Simulation summary

compound; symmetry; system; method; remark; result
gaseous SiMeF; -; name: fluoro(methyl)silicon; PBE0-D3(BJ)//ωB97X-D3(BJ); not checked against measurements; "vertical IP 8.95 eV; adiabatic ionization potential 8.64 eV; vertical electron affinity (VEA) 0.40 eV; first VDE of the corresponding monoanion 0.62 eV"
gas-phase electron-impact dissociative ionization e + IrOBr2 → IrOBr⁺ + Br + 2e; -; -; PBE0-D3(BJ)//ωB97X-D3(BJ); not checked against measurements; Eth (thermochemical, 0 K) 12.48 eV
polar orthorhombic (Pca21) Hf0.5Zr0.5O2 with Mg on 3.12% of the cation sites and compensating vacancies on 1.56% of the O sites; -; clamped to the polar phase's (111) plane at -2% biaxial strain, in its own lowest orientation, one quasi-random Zr16Hf15MgO63 cell; HSE06 on r2SCAN+rVV10 geometries; not checked against measurements; theoretical energy gap (counting any defect levels) 5.29 eV
quartz (silicon(IV) oxide); P3221; substitutional As impurity at the Si site paired with a Si vacancy defect (As_Si–Vac_Si), charge 0, spin 1/2, about C1 symmetry, nucleus: Si with 4 O at 1.60 to 1.69 Å, 2.44 Å from the atom with the most spin; DD-PBE0 on HSE06 geometries; the isotropic part lacks core polarization; "²⁹Si isotropic hyperfine coupling constant 9.81 MHz; anisotropic ²⁹Si hyperfine constant b (A∥ = a + 2b) 0.66 MHz"
gas-phase bond fission of SnH2F2 yielding SnH2F + F; -; -; ωB97M-V//ωB97X-D3(BJ); not checked against measurements; energy required to break the bond at T = 0 K 5.03 eV
aqueous reaction of the NH2O⁻ ion with B(OH)2-OSi(OH)3 (a model cluster for borosilicate glass) that breaks the B–O bond; -; microsolvated by 3 extra waters, 1 mol/L etchant, associative route; PBE0-D3(BJ)/SMD//B3LYP-D4; "this method missed its lab check; the change with temperature is unreliable"; base-10 logarithm of the per-bond Eyring rate in s⁻¹ at 80 °C and an etchant concentration of 1 mol L⁻¹ 5.4
CH3CCH2_ads → CH3CCH_ads + H_ads on silicon-terminated TiSi2(111) with the C54 structure; -; -; rev-vdW-DF2; this method missed its lab check; reaction barrier measured from the adsorbed reactant 0.63 eV
gas-phase dissociation SnF4(thf)⁻ (in loosely held pieces) → SnF4⁻ + THF; -; thf: tetrahydrofuran; ωB97M-V//ωB97X-D3(BJ); not checked against measurements; dissociation energy at 0 K 0.36 eV
zinc-blende indium monoarsenide; -; substitutional F impurity at the As site (F_As), neutral, F relaxed off-center, resembling a vacancy-interstitial pair; DFT-HSE06; -; "length of each of the 2 shortest F–In contacts, counting neighbors of F and of its unrelaxed position 2.24 Å; d(F–In) for the 3rd–4th closest In atoms among the neighbours of F and of its original site 3.20 Å"
amorphous InGaZnO4; -; "O atom (bonded to 2 In and 1 Ga; to 2 In and 2 Ga without the defect; 3.73 Å from the defect) at an O vacancy holding two H (charge +2; as one H on metal and a hydroxyl; the missing O was bonded to 2 In, 1 Ga and 1 Zn; nearest metals In at 2.0 Å, Zn at 2.1 Å, Ga at 2.3 Å, In at 2.8 Å and Zn at 3.2 Å)"; DFT-r2SCAN; "not checked against measurements; a learned potential made the glass; without the cell's charged background, about 0.2 eV higher per unit of positive charge; with the core hole its sign may differ"; "initial-state O 1s core-level binding energy shift relative to the O average in the defect-free film 0.24 eV; change in the atom's initial-state O 1s binding energy on introducing the defect 0.09 eV"
gas-phase dissociative ionization e⁻ + MoCl(PMe3) → Mo(PMe3)⁺ + Cl + 2 e⁻; -; -; CCSD(T)//ωB97X-D3(BJ); not checked against measurements; Eth (thermochemical, 0 K) 9.99 eV
the aqueous cleavage of the Ga-O bond of [Ga(OH)3-OSi(OH)3]⁻ (a cluster model of a silicate of Ga) by HF2⁻; -; 3 further explicit waters, etchant at 1 mol/L, a path on which the metal first binds the new group; r2SCAN-D4/SMD//B3LYP-D4; "this method missed its lab check; continuum solvation is poor at so high a charge; includes the metal's uptake of water; the metal may hold too few waters; forms with a further bridge, which can be much lower, were left out"; "Gibbs energy change ΔG for forming the prereaction complex from the separated reactants at 25 °C -14.4 kJ mol⁻¹; Gibbs free energy of the first transition state (Ga-F bond formation and H transfer) relative to the separated reactants at 25 °C 5.1 kJ mol⁻¹; Gibbs free energy of the first intermediate (bond intact, new non-water ligand on the metal) relative to the separated reactants at 25 °C -20.0 kJ mol⁻¹; ΔG of TS2 vs. separated reactants (Ga–F formation, 25 °C) -6.2 kJ mol⁻¹; ΔG(separated reactants → Int2) at 25 °C, with the bond still intact and a new ligand other than water on the metal -17.6 kJ mol⁻¹; ΔG(TS3, Ga–O cleavage) vs. separated reactants at 25 °C 22.5 kJ mol⁻¹"
ferroelectric o-phase (Pca21) Hf0.5Zr0.5O2 (001) layer between two grounded Mo (110) contacts; -; 8 cation planes thick, ordered alloy, bcc Mo strained to fit the film, abrupt single-domain model, polarization counted from cubic fluorite, with Ta in place of all the outermost cations and 1/2 O added for each outermost cation at its top interface; LDA on r2SCAN+rVV10 geometries; "not checked against measurements; such voltages were far off in lab checks, mostly with the wrong sign"; built-in bias from the top-minus-bottom electron barrier difference at zero electric displacement 0.12 V
the reaction SiF2I2* → SiF2I* + I* on Co/Si-terminated CoSi(100); -; -; rev-vdW-DF2; -; "TS Si···I distance (bond cleavage) 2.55 Å; magnitude of the imaginary frequency at the transition state in the rigid-slab approximation 58 cm⁻¹; q_Bader(ads) at the TS 0.00 e; ZPE correction to Ea,fwd -0.01 eV"
amorphous In-Ga-Zn oxide (In:Ga:Zn = 4:2:3); -; Zn atom (bonded to 4 O at 1.93 to 2.06 Å), defect-free, quenched sample 4; LAK on r2SCAN geometries; "such values missed their lab check; a learned potential made the glass"; QCC C_Q for Zn-67 24.1 MHz
peroxide defect formed by hole self-trapping (charge state +2) in amorphous In-Ga-Zn-O (In:Ga:Zn = 1:3:2); -; within a few Å of an O site at EV, initially d(O–Zn) = 1.89, 1.98 Å and d(O–In) = 2.04 Å, EF = EC, vs. defect-free film; DFT-HSE06; "a learned potential made the glass; not checked against measurements, and a related check on crystals missed; one site in one model"; E_form, charge state +2 3.66 eV
α-PbO2-type TiO2 with 1 Ga and 1 Ta both substituting for Ti per 8 formula units; -; relaxed to zero stress, lowest-energy configuration sampled, SG P1; HSE06 on r2SCAN+rVV10 geometries; "not checked against measurements; the α-PbO2-type cell's phonons weren't tested"; theoretical energy gap 4.16 eV
L12 Zr3Al; -; single-crystalline, (110) top surface, in-plane current with I ⟂ [001], specularity parameter p = 0 at all surfaces; r2SCAN + a Boltzmann size-effect model; "not checked against measurements; its bulk resistivity comes from a calculation that missed its lab check"; "electrical resistivity as a 5 nm thin film at 295 K 48.4 μΩ cm; electrical resistivity as a 10 nm thin film at 295 K 41.9 μΩ cm; electrical resistivity as a 20 nm thin film at 295 K 38.7 μΩ cm"
zinc-blende gallium monophosphide; F-43m; substitutional O impurity at the P site paired with a substitutional Zn impurity at the Ga site (O_P–Zn_Ga), spin-polarized, total moment 0 μB at charge state 0 and 1 μB at charge state -1; DFT-r2SCAN; "one charge is never the lowest (negative U); such energies were too low in their lab check"; "Eem^vert (e⁻ capture, initial q = 0) 0.09 eV; vertical optical ionization energy, electron to the conduction band, initial charge state -1 0.85 eV; vertical PL energy, valence band hole captured by the defect at q = -1 1.00 eV; optical ionization energy (vertical) for hole detrapping from charge 0 1.75 eV"
diamond (carbon); -; Ti at an interstitial site (Ti_i); DD-RSH-CAM; -; "minimum Ti–C interatomic distance in charge state +2 1.72 Å; minimum Ti–C interatomic distance in charge state +1 1.77 Å; minimum Ti–C interatomic distance in charge state 0 1.79 Å; minimum Ti–C interatomic distance in charge state -1 1.80 Å; minimum Ti–C interatomic distance in charge state -2 1.79 Å"
YAl3N4; Cm; substitutional S impurity at the N site (S_N), ordered-alloy cell, site 2a, Al coordination number 4, mean interatomic distance to these Al atoms 2.02 Å; r2SCAN with HSE06 band edges; this method missed its lab check; "most positive stable charge 1 e; lowest stable defect charge state 0.00 e"
bare Ru(0001); -; "Cl atom (in ClSi; bonded to Si) of reacted SiCl2 (split into ClSi (on Ru) and Cl (on Ru)), coverage 0.99 per nm²"; r2SCAN ΔSCF on r2SCAN+rVV10 geometries; "not checked against measurements; other products may be lower"; "Cl 2p3/2 core-level shift (CLS) from Cl bound to Si in gas-phase SiCl2 after conversion to the vacuum scale by adding the adsorbate-free surface's work function -2.23 eV; Cl 2p3/2 BE shift, initial-state part (adsorbate-free surface WF added, reference: Cl bonded to Si in gas-phase SiCl2) 0.12 eV; final-state contribution to the Cl 2p3/2 core-level shift relative to Cl bonded to Si in gas-phase SiCl2, with the work function of the adsorbate-free surface added -2.35 eV"
aqueous-phase ligand substitution [Fe(C2H5NO2)(OH)(H2O)4]²⁺ + C2H4NO2⁻ → [Fe(C2H4NO2)2(H2O)2]⁺ + 3 H2O; -; ligand, in any protonation state: glycinate; r2SCAN-D4/SMD//B3LYP-D4 with no outer waters; "the same calculation in ωB97M-V/SMD missed its lab check; the method's mean absolute error on like measurements is 8.8 log units"; base-10 logarithm of the binding constant K at 25 °C 15.2
wurtzite gallium mononitride; P63mc; substitutional Si impurity at the Ga site (Si_Ga), q = +1; DFT-r2SCAN; such values missed their lab check, which had only other elements; mean initial-state Ga 2p binding energy shift of 12 atoms at 3.2 Å from the defect centre, relative to the pristine crystal 0.51 eV
wurtzite aluminium nitride; P63mc; substitutional B impurity at the Al site paired with interstitial N (B_Al–N_i), q = +3; DFT-r2SCAN; -; "7-atom average of the Al net atomic charge (Bader) at 3.2 Å from the defect center 2.39 e; net Bader charge of one aluminum atom located 3.3 Å from the centre of the defect 2.40 e; net Bader charge of one aluminum atom located 3.4 Å from the centre of the defect 2.40 e; net Bader charge of one nitrogen atom located 3.7 Å from the centre of the defect -2.39 e; net Bader charge of one nitrogen atom located 3.8 Å from the centre of the defect -2.38 e"
rock-salt magnesium monoxide; -; F at an interstitial site (F_i); DFT-HSE06; "a lower state may be missing; a further charge may be stable; this method missed its lab check"; lowest stable defect charge state -1 e
CHCHCHCO* → CHCHCH* + CO* on Rh(211); -; -; r2SCAN+rVV10//rev-vdW-DF2; "not checked against measurements; the slab's lower magnetic state isn't used"; reaction energy with each species adsorbed separately -0.80 eV
one Pt atom on free-standing monolayer h-BN with a single B vacancy, at 4% biaxial tension; -; -; r2SCAN+rVV10; "not checked against measurements; leaving the opening costs more"; Eb for penetration through the sheet, from the landing site 0.73 eV
gas-phase reaction Zn(NEt2)2 + H2O → Zn(NEt2)(OH) + HNEt2; -; -; ωB97M(2)//PBE0-D3(BJ); not checked against measurements; ΔrH(298 K) -15.2 kJ mol⁻¹
Mo(110) surface with a 1/2 ML (2×1) oxygen overlayer in threefold sites; -; F atom (bonded to B, and to Mo of the surface) of intact adsorbed BF3, adsorbed at a surface density of 0.89 × 10¹⁴ per cm²; r2SCAN ΔSCF on r2SCAN+rVV10 geometries; not checked against measurements; "F 1s core-level shift (CLS) from F bound to B in gas-phase BF3 after conversion to the vacuum scale by adding the adsorbate-free surface's work function -4.24 eV; F 1s BE shift, initial-state part (adsorbate-free surface WF added, reference: F bonded to B in gas-phase BF3) -0.52 eV; final-state contribution to the F 1s core-level shift relative to F bonded to B in gas-phase BF3, with the work function of the adsorbate-free surface added -3.72 eV"
reaction CNH* → NH* + C* on Si-terminated hexagonal MoSi2(10-11); -; -; RPBE//rev-vdW-DF2; not checked against measurements; reaction energy with each species adsorbed separately -0.61 eV
dissociation of adsorbed CHOH into adsorbed COH and an adsorbed H atom on Al-terminated γ-TiAl(110); -; -; RPBE//rev-vdW-DF2; -; reaction barrier measured from the adsorbed reactant 0.31 eV